{"formula": "NaAgO2", "sg": "C2/m, monoclinic", "case": "ion: Na, by: vacancy", "xc": "the learned potential PET-MAD (on structures that it relaxed and DFT didn't)", "vacancy-mediated Na migration barrier (MLIP) [eV]": 0.26, "Na vacancy migration barrier for 3D diffusion (machine-learning potential) [eV]": 2.78}
{"formula": "Hf(SeO3)2", "sg": "P21/c, monoclinic", "xc": "r2SCAN+rVV10", "crystal density [g cm⁻³]": 5.25, "crystal binding energy relative to isolated atoms [eV per atom]": 5.09}
{"formula": "Ba3FeTe5", "sg": "P-62m, hexagonal", "xc": "r2SCAN+rVV10", "net magnetization [μ_B/atom]": 0.00}
{"formula": "Bi2ZnTiO6", "sg": "I4mm", "xc": "HSE06+D3", "theoretical minimum vertical gap between the valence and conduction bands [eV]": 3.92, "crystal density [g cm⁻³]": 8.12, "signed distance to the hull of all other phases (positive above) [meV atom⁻¹]": 55}
{"formula": "Ca3Ni13B2", "sg": "P6/mmm", "xc": "PBE", "maximum on-site magnetic moment [μ_B]": 0.50, "magnetisation μ_0M [T]": 0.15, "absolute spin polarisation at the Fermi level [%]": 50, "energy of the lowest non-ferromagnetic order relative to the ferromagnetic state [meV per magnetic atom]": 1}
{"formula": "MnTiO4", "sg": "I41md, tetragonal", "xc": "PBE+U", "net magnetization [μ_B/atom]": 0.50}
{"formula": "CrGeWO6", "sg": "P42nm, tetragonal", "xc": "PBE", "formation energy [eV per atom]": -1.85}
{"formula": "scheelite-type BaWO4", "xc": "r2SCAN+rVV10", "crystal density [g cm⁻³]": 6.45, "signed distance to the hull of all other phases (positive above) [meV atom⁻¹]": -67, "crystal binding energy relative to isolated atoms [eV per atom]": 6.57, "experimental value": "density = 6.4 g/cm³ (tetragonal)"}